Calculated properties

Within PBE+D3(BJ), HfZr3Se8 (P-3m1) (+1% biaxial strain in the (0001) plane) is found to have a lattice constant a of 7.543 Å, a lattice constant c of 6.022 Å, a density of 6.066 g/cm³, a mean distance to the nearest neighbour of 2.682 Å, a shortest distance from Hf to its first shell of neighbours of 2.674 Å and a longest distance from Hf to its first shell of neighbours of 2.674 Å.

indium gallium nitride (InGaN2) (#115) was studied in DFT (PBE), where its lattice constant a equals 3.380 Å, its lattice constant c equals 4.843 Å, its density equals 6.380 g/cm³, its mean distance to the nearest neighbour equals 2.041 Å, its shortest distance from Ga to its first shell of neighbours equals 1.999 Å and its longest distance from Ga to its first shell of neighbours equals 1.999 Å.

Within DFT (PBE), TiVMoN3 (P3m1) is found to have a lattice constant a of 2.950 Å, a lattice constant c of 7.546 Å, a density of 6.911 g/cm³, a mean distance to the nearest neighbour of 2.093 Å, a shortest distance from V to its first shell of neighbours of 2.038 Å and a longest distance from V to its first shell of neighbours of 2.115 Å.

AlAs6B5 (#38) was studied in PBE+D3(BJ), where its lattice constant a equals 7.036 Å, its lattice constant b equals 3.458 Å, its lattice constant c equals 18.36 Å, its density equals 3.944 g/cm³, its mean distance to the nearest neighbour equals 1.983 Å and its shortest distance from As to its first shell of neighbours equals 1.888 Å.

Within DFT (PBE), Ag3AuI4In4N4 (#5) is found to have a lattice constant a of 7.774 Å, a lattice constant b of 12.99 Å, a lattice constant c of 7.967 Å, a density of 6.370 g/cm³, a mean distance to the nearest neighbour of 2.334 Å and a β of the conventional cell of 90.20 °.

Ge2SbGaTe5 (P3m1) (-0.5% biaxial strain in the (0001) plane) was studied in rev-vdW-DF2, where its lattice constant a equals 4.179 Å, its lattice constant c equals 16.82 Å, its density equals 6.364 g/cm³, its mean distance to the nearest neighbour equals 2.924 Å, its shortest distance from Ge to its first shell of neighbours equals 2.930 Å and its longest distance from Ge to its first shell of neighbours equals 2.997 Å.

Within DFT (r2SCAN), BiSbSe4Sn (#160) is found to have a lattice constant a of 4.095 Å, a lattice constant c of 39.55 Å, a density of 6.640 g/cm³, a mean distance to the nearest neighbour of 2.835 Å, a shortest distance from Se to its first shell of neighbours of 2.797 Å and a longest distance from Se to its first shell of neighbours of 3.501 Å.

IrCo2Al intermetallic (#71) was studied in DFT (PBEsol), where its lattice constant a equals 2.832 Å, its lattice constant b equals 4.096 Å, its lattice constant c equals 8.331 Å, its density equals 11.58 g/cm³, its mean distance to the nearest neighbour equals 2.468 Å and its shortest distance from Al to its first shell of neighbours equals 2.461 Å.

Within DFT (r2SCAN), Br2CsISn perovskite (#123) (-2% uniaxial deformation along [110]) is found to have a lattice constant a of 5.823 Å, a lattice constant c of 6.265 Å, a density of 4.210 g/cm³, a mean distance to the nearest neighbour of 3.184 Å, a shortest distance from Sn to its first shell of neighbours of 2.912 Å and a longest distance from Sn to its first shell of neighbours of 3.132 Å.

Within DFT (PBE), H2INa2Sb (#6) is found to have a lattice constant a of 5.077 Å, a lattice constant b of 4.161 Å, a lattice constant c of 6.859 Å, a density of 3.433 g/cm³, a mean distance to the nearest neighbour of 2.297 Å and a β of the conventional cell of 97.90 °.

Within DFT (PBE), cubic perovskite SrNbO3 (Pm-3m) (at 5 GPa) is found to have a lattice constant a of 4.025 Å, a density of 5.819 g/cm³, a mean distance to the nearest neighbour of 2.179 Å and a shortest distance from Nb to another atom of 2.013 Å. Measurements on SrNbO3 (cubic perovskite, Pm-3m) at ambient pressure find a = 4.023 Å.

Within DFT (PBEsol), MnFeCo2Ni4 (C2/m) (-1.2% uniaxial strain along [001]) is found to have a lattice constant a of 8.550 Å, a lattice constant b of 4.918 Å, a lattice constant c of 4.893 Å, a density of 9.110 g/cm³, a mean distance to the nearest neighbour of 2.446 Å and a shortest distance from Mn to its first shell of neighbours of 2.446 Å.

Ge5Si (P3m1) (at 0.5 GPa) was studied in DFT (PBEsol), where its lattice constant a equals 3.982 Å, its lattice constant c equals 9.739 Å, its density equals 4.858 g/cm³, its mean distance to the nearest neighbour equals 2.426 Å, its shortest distance from Si to its first shell of neighbours equals 2.400 Å and its longest distance from Si to its first shell of neighbours equals 2.425 Å.

Within DFT (PBE), In4AsN3 (P-43m) is found to have a lattice constant a of 5.327 Å, a density of 6.331 g/cm³, a mean distance to the nearest neighbour of 2.279 Å, a shortest distance from As to its first shell of neighbours of 2.518 Å and a longest distance from As to its first shell of neighbours of 2.518 Å.

GeSi11 (#5) was studied in DFT (r2SCAN), where its lattice constant a equals 12.20 Å, its lattice constant b equals 5.456 Å, its lattice constant c equals 7.718 Å, its density equals 2.600 g/cm³, its mean distance to the nearest neighbour equals 2.357 Å and its β of the conventional cell equals 108.4 °.

MoSeTe (#187) (biaxially strained by -3% in the (0001) plane) was studied in rev-vdW-DF2, where its lattice constant a equals 3.313 Å, its lattice constant c equals 13.75 Å, its density equals 7.687 g/cm³, its mean distance to the nearest neighbour equals 2.621 Å, its shortest distance from Mo to its first shell of neighbours equals 2.542 Å and its longest distance from Mo to its first shell of neighbours equals 2.699 Å.